Computed values

B3LYP-D4/C-PCM with no outer waters predicts that aqueous [Ge(C9H6NO)(OH)5]²⁻ (octahedral, singlet, ligand bound by 1 phenolic O; ligand, in any protonation state: 8-hydroxyquinolinate) has a highest harmonic wavenumber of 3820 cm-1.
optB88-vdW//rev-vdW-DF2 gives the reaction Ru(PhEt)(chd)* → Ru(cyclo[CH2CHCHCHCHCH])(PhEt)* + H* on Ru(0001) precovered with 7.5 CO per nm² (1.59 nm² cell, PhEt: ethylbenzene, chd: 1,3-cyclohexadiene) (remark: the same calculation in rev-vdW-DF2 missed its lab check on clean surfaces' barriers) an activation barrier from the adsorbed reactant of 0.42 eV and an energy of the transition state less that on the clean surface, both relative to the gas of -0.58 eV.
rev-vdW-DF2 predicts that the band of the Al-O stretch of OH bonded to Al and In (one mode per cell) at the reacting site before the step O-H* + O-AlCl2* → (O)2AlCl* + HCl (earlier: AlCl3 monomer binds at O-H and loses Cl as HCl) on amorphous InGaZnO4 with 6.9 OH per nm² (1.2 nm² cell) (remark: not checked against measurements; one small patch, and a learned potential made the glass; other bonds also changed, which the equation doesn't show) has an infrared intensity (per cell, field normal to the surface) of 42 km/mol.
r2SCAN+rVV10//rev-vdW-DF2 predicts that Cu(CF3C(O)CC(CF3)O)(hfac) adsorbed on Al/Cu-terminated θ-CuAl2(101) (hfac: hexafluoroacetylacetonate) (remark: the same calculation in rev-vdW-DF2 missed its lab check; the surface itself rearranges) has a formation energy (against Cu(s), H2O(g), CH4(g), HF(g) and H2(g)) of 18.89 eV.
DD-PBE0 on HSE06 geometries predicts that an O–Ti defect pair (O_{N}–Ti_{Al}) in wurtzite AlN (charge -1, spin 3/2, about C1 symmetry, nucleus: Al with 4 N at 1.87 to 1.90 Å, 5.3 Å from the atom with the most spin) (remark: the isotropic part lacks core polarization) has an isotropic ²⁷Al hyperfine coupling a of 8.31 MHz and an axial ²⁷Al hyperfine coupling b (A∥ = a + 2b) of 0.51 MHz.
PBE0-D3(BJ)/SMD//B3LYP-D4 with no outer waters gives the binding of SO₄²⁻ to [Au(HSO₄)(OH)(H₂O)₂]⁺ in water to give [Au(SO₄)₂(H₂O)₂]⁻ and H₂O (ligand, in any protonation state: sulfate) (remark: the same calculation in ωB97M-V/SMD missed its lab check; the method's mean absolute error on like measurements is 10.0 log units) a log10 of the binding constant at 25 °C of 20.1.
r2SCAN on r2SCAN+rVV10 geometries predicts that a vacuum-separated Hf₀.₅Zr₀.₅O₂ (100) slab containing 6 cation planes and constructed from the non-centrosymmetric orthorhombic structure (space group Pca2_1) (polar c axis, Hf planes alternating with Zr planes, every face carrying 1 units of 3 O exchanged for 2 N per 26 Å² cell) (remark: not checked against measurements) has a vacuum level at the polarization's positive face minus that at its negative face of -0.14 eV.
harmonic transition-state theory on r2SCAN+rVV10//rev-vdW-DF2 predicts that HI(ads) → H(ads) + I(ads) on Mo(110) at 6.2 nm⁻² Br precoverage (slab cell with a surface area of 1.12 nm²) (remark: the same calculation in rev-vdW-DF2 missed its lab check on clean surfaces' barriers; the saddle is mainly another motion than the bond's breaking) has a log10 of the forward rate constant in s⁻¹ (200 °C) of 12.0, a log10 of the forward rate constant in s⁻¹ (300 °C) of 12.2, a log10 of the forward rate constant in s⁻¹ (400 °C) of 12.4 and a log10 of the backward rate constant in s⁻¹ (300 °C, per site at unit coverages) of -8.1.